Crystal  Space group  Theory  Reflectance (λ = 450 nm) [%]  Reflectance (λ = 550 nm) [%]  Reflectance (λ = 633 nm) [%]  Reflectance (λ = 650 nm) [%]
Sc3Pd12Ga  P4/mmm  r²SCAN  68  59  53  52
La8Y2Mg  C2/m  r²SCAN  67  67  67  67
Ti2InN  R-3m  r²SCAN  52  55  51  52
Sc5Co4Si10  P4/mbm  r²SCAN  47  47  51  52
ScAg2Al  Fm-3m  r²SCAN  41  42  58  59
Hf2PdZn3  P6/mmm  r²SCAN  51  55  53  54
Sc2Ag8Zn  C2/m  r²SCAN  48  52  54  55
Zr4C3N  R-3m  r²SCAN  38  38  31  29
Mn3Co5  Cmmm  r²SCAN  50  50  62  63
YIrPtGe2  P4/nmm  r²SCAN  45  45  54  55
Ca2AgZnN  P21/m  r²SCAN  41  46  49  49
Pd6AgAs  C2/m  r²SCAN  53  58  62  63